First-principles data

compound & system & theory & remark & result \\
\hline
uncovered (110) face of molybdenum & C atom (bonded to 3 H and C; one of 2 alike) of intact adsorbed HNEt2, coverage 0.89 × 10¹⁴ cm⁻² & PBEsol ΔSCF on r2SCAN+rVV10 geometries & its lab check passed, but had no case like this & BE(C 1s) relative to the Fermi edge with single-line experimental calibration 284.94 eV \\
hydroxylated α-Al2O3(1-102), with 4.1 terminal OH and 4.1 bridging OH per nm² & C atom (bonded to H and 2 C) of intact adsorbed acetylacetone (enol), coverage 0.82 per nm² & r2SCAN ΔSCF on r2SCAN+rVV10 geometries & at best metastable, as a reacted form is lower & EB(C 1s) (adsorbate-free surface E_vac = 0, calibrated to one experimental line) 289.84 eV \\
bare β-Si3N4 (0001) surface & C atom (bonded to 3 H and C; 1.9 Å above the adsorbate-free surface's top heavy atom) of intact adsorbed Si(OEt)4, coverage 0.67 × 10¹⁴ cm⁻² & HSE06 ΔSCF on r2SCAN+rVV10 geometries & its lab check passed, but had no case like this; the surface is metastable, as it has a lower form; partly dissociated, with a bond stretched by over 18% & EB(C 1s) (adsorbate-free surface E_vac = 0, calibrated to one experimental line) 291.04 eV \\
NiSi(010) (clean surface, Pnma indexing, b = shortest axis) & C atom (bonded to 3 H and Al, and to Ni of the surface) of intact adsorbed AlMe2(OiPr), coverage 0.44 × 10¹⁴ cm⁻² & RPBE ΔSCF on r2SCAN+rVV10 geometries & its lab check passed, but had no case like this; the thin slab distorts; the surface is metastable, as it has a lower form; at best metastable, as a reacted form is lower & BE(C 1s) relative to the Fermi edge with single-line experimental calibration 283.67 eV \\
uncovered (111) face of silver & C atom (in C2H5Zn; bonded to 3 H and C) of the adsorbed product of the step ZnEt2 → ZnEt* + Et*, coverage 0.87 × 10¹⁴ cm⁻² & RPBE ΔSCF on r2SCAN+rVV10 geometries & its lab check passed, but had no case like this; the product may have lower forms; a charge-transfer final state, so the main line may lie higher & BE(C 1s) relative to the Fermi edge with single-line experimental calibration 284.56 eV \\
hydroxylated anatase TiO2(001) surface (4.7 terminal OH/nm²) & C atom (bonded to 2 H, C and P) of intact adsorbed BuPO3H2, coverage 0.78 × 10¹⁴ cm⁻² & PBEsol ΔSCF on r2SCAN+rVV10 geometries & its lab check passed, but had no case like this; the real surface's full reconstruction is left out & EB(C 1s) (adsorbate-free surface E_vac = 0, calibrated to one experimental line) 290.68 eV \\
uncovered (110) face of tantalum & C atom (in CH3Al; bonded to 3 H and Al) of the adsorbed product of the step AlMe2* → AlMe* + Me* (earlier: AlMe3 monomer dissociates at its bond to Me), coverage 0.81 × 10¹⁴ cm⁻² & r2SCAN ΔSCF on r2SCAN+rVV10 geometries & its lab check passed, but had no case like this; the product may have lower forms; a charge-transfer final state, so the main line may lie higher & BE(C 1s) relative to the Fermi edge with single-line experimental calibration 283.42 eV \\
bare β-Ga2O3 (010) surface & C atom (in C2H5; bonded to 2 H and C, and to Ga of the surface) of reacted AlEt3 (split into C4H10Al (on Ga and O) and C2H5 (on Ga)), coverage 0.73 × 10¹⁴ cm⁻² & PBEsol ΔSCF on r2SCAN+rVV10 geometries & its lab check passed, but had no case like this; the surface is metastable, as it has a lower form; other products may be lower & EB(C 1s) (adsorbate-free surface E_vac = 0, calibrated to one experimental line) 289.50 eV \\
fluorinated m-HfO2(001) with 7.6 bridging F/nm² & C atom (bonded to 3 F and C; C-F 1.33 to 1.37 Å, C-C 1.52 Å) of intact adsorbed hexafluoroacetylacetone (enol), coverage 0.95 × 10¹⁴ cm⁻² & PBEsol ΔSCF on r2SCAN+rVV10 geometries & its lab check passed, but had no case like this; one of several forms of this termination; the surface is metastable, as it has a lower form; at best metastable, as a reacted form is lower & EB(C 1s) (adsorbate-free surface E_vac = 0, calibrated to one experimental line) 297.40 eV \\
bixbyite Y2O3 exposing an adsorbate-free (111) plane & C atom (in C2H5S; bonded to 3 H and C) of reacted EtSH (split into C2H5S (on Y) and H (on O)), coverage 0.52 × 10¹⁴ cm⁻² & PBEsol ΔSCF on r2SCAN+rVV10 geometries & its lab check passed, but had no case like this; other products may be lower & EB(C 1s) (adsorbate-free surface E_vac = 0, calibrated to one experimental line) 289.75 eV \\
OH-terminated m-ZrO2(001) (7.5 bridging OH nm⁻²) & C atom (in C12H29N3Ta; bonded to 2 H, N and C; one of 4 alike) of the adsorbed product of the step O-H* + Ta(NtBu)(NEt2)3 → O-Ta(NtBu)(NEt2)2* + HNEt2, coverage 0.93 × 10¹⁴ cm⁻² & r2SCAN ΔSCF on r2SCAN+rVV10 geometries & its lab check passed, but had no case like this; the product may have lower forms & EB(C 1s) (adsorbate-free surface E_vac = 0, calibrated to one experimental line) 290.19 eV \\
bare (111) face of Cu2O & C atom (bonded to 3 C and Ru; one of 2 alike) of intact adsorbed Ru(EtCp)2, coverage 0.81 × 10¹⁴ cm⁻² & r2SCAN ΔSCF on r2SCAN+rVV10 geometries & its lab check passed, but had no case like this; another termination may be more stable; the surface is metastable, as it has a lower form; less sure, as electrons probably drifted into a level that the hole pulls down & EB(C 1s) (adsorbate-free surface E_vac = 0, calibrated to one experimental line) 290.22 eV \\
bare AlN(10-10) & C atom (bonded to 2 H and 2 C; one of 2 alike) of intact adsorbed Ru(EtCp)2, coverage 0.59 per nm² & r2SCAN ΔSCF on r2SCAN+rVV10 geometries & its lab check passed, but had no case like this; partly dissociated, with a bond stretched by over 18% & EB(C 1s) (adsorbate-free surface E_vac = 0, calibrated to one experimental line) 290.28 eV \\
Ru(0001), with a full layer of H in fcc hollows & C atom (bonded to 3 H and C; one of 3 alike) of intact adsorbed (3-aminopropyl)triethoxysilane, coverage 0.63 per nm² & r2SCAN ΔSCF on r2SCAN+rVV10 geometries & its lab check passed, but had no case like this; at best metastable, as a reacted form is lower & BE(C 1s) relative to the Fermi edge with single-line experimental calibration 284.84 eV \\
Si0.5Ge0.5(100)-(2×1), with one Cl on each dimer atom & C atom (bonded to 2 C and N) of intact adsorbed aniline, coverage 0.82 per nm² & HSE06 ΔSCF on r2SCAN+rVV10 geometries & one random arrangement of the alloy & EB(C 1s) (adsorbate-free surface E_vac = 0, calibrated to one experimental line) 291.54 eV \\
bare wurtzite ZnO(10-10) & C atom (in C4H10AlO; bonded to H, O and 2 C) of the adsorbed product of the step AlMe2(OiPr) → AlMe(OiPr)* + Me*, coverage 0.75 per nm² & PBEsol ΔSCF on r2SCAN+rVV10 geometries & its lab check passed, but had no case like this; the product may have lower forms & EB(C 1s) (adsorbate-free surface E_vac = 0, calibrated to one experimental line) 291.62 eV \\